Q: What does MACE-MPA-0 (machine-learned potential) give for FePdNi4 (space group C2/m)?
A: The lowest zone-center optical phonon frequency (negative if imaginary) is 138.5 cm-1.